According to r²SCAN, Cu replacing Hg (Cu_{Hg}) in a sheet of ordered Cd0.5Hg0.5Te (1 in every 8 substituted) has a lattice constant a of 6.345 Å, a height between the outermost atoms of 3.897 Å, a mean distance from the doped site to its 2 nearest neighbours of 2.558 Å and a change in area per atom of -2.486 %.
According to GGA-PBEsol, a (001) film of FeCoNi (about 11 Å thick (on the ordered crystal's own axes), with Cu for the outermost Fe) has a mean distance to the nearest neighbour of 2.386 Å, a height between the outermost atoms of 9.903 Å and a distance from a replaced site to the nearest atom of the rest of the film of 2.423 Å.